| Compound | Space group | Case | Theory | Remark | Result |
|---|---|---|---|---|---|
| ScIn3Se6 | R3, No. 146 | - | SevenNet-l3i5 (machine-learned potential) | - | E_form -0.74 eV atom⁻¹ |
| LaAg2Al3 | P6/mmm | - | r2SCAN meta-GGA | - | crystal density 6.076 g/cc; ⟨d_NN⟩ 2.809 Å; lattice parameter a 5.596 Å; c 4.390 Å; mean bond length between the Ag site and its 6 nearest neighbours 2.725 Å |
| FeO2 | P4_2nm, No. 102 | ε = +1.6% along [100], all other strain components zero | mTASK | - | magnetic moment 0.00 μ_B/atom |
| Ta2GaC | R-3m, No. 166 | - | r2SCAN meta-GGA | - | resistivity–mean free path product in the basal plane 10.42 10⁻¹⁶ Ω m²; ρ × λ parallel to the c axis 12.44 10⁻¹⁶ Ω m² |
| Sr2Ag3Al | Cm, No. 8 | - | DFT (PBEsol) | - | crystal density 5.974 g/cc; ⟨d_NN⟩ 2.870 Å; lattice parameter a 10.92 Å; lattice parameter b 4.760 Å; c 7.678 Å; β (conventional cell) 132.9 deg |
| ZrTiNi2Ge4 | P4mm, No. 99 | - | rev-vdW-DF2 | - | E_form -0.55 eV atom⁻¹ |
| Ta2W5 | R-3m | - | WC | - | computed energy gap 0.00 eV |
| Ca2InGaN2 | P4mm | - | DFT-LDA | without LO-TO splitting | highest-frequency Γ mode without LO–TO splitting 710 cm-1 |
| Mg4Cd3O7 | I4/mmm, No. 139 | - | r2SCAN meta-GGA | - | m_e* 0.36 m_e |
| TiNi5Sb | P4/mmm, No. 123 | - | r2SCAN meta-GGA | - | E_form -0.24 eV atom⁻¹ |
| V3Mo3Sn2 | R32, No. 155 | - | DFT-LDA | - | cell volume per atom 15.1 Å³/atom |
| SrAl2S2Se2 | Cccm, No. 66 | - | rev-vdW-DF2 | doubtful: it includes the strain energy of another functional's geometry | E_form -1.48 eV atom⁻¹ |
| YZrPd2Sb2 | P-3m1, No. 164 | - | r2SCAN meta-GGA | - | cell volume per atom 21.4 Å³/atom |
| Hf3ZrV2N6 | P-6m2 | on the lattice of Hf3ZrNb2N6 | DFT (PBEsol) | - | computed energy gap 0.00 eV |
| HgZn7Se8 | P3m1, No. 156 | - | DFT (PBEsol) | - | bulk elastic modulus 63 GPa |
| FeCu4S4 | I-42m, No. 121 | ε = +3% along [001], all other strain components zero | HSE06 hybrid DFT | - | magnetic moment 0.44 μ_B/atom |